DFT results

Q: What does r²SCAN give for Sr2CoH6 in Fm-3m?
A: The heat of formation is -0.57 eV per atom.

Q: What does r²SCAN give for Ni3BiSbS2 in R-3m?
A: The mean atomic volume is 17.6 A^3/atom.